formula & symmetry & theory & O spin magnetic moment ms [μB] \\
\hline
tetragonal CsO2 & I4/mmm & r2SCAN & 0.32 \\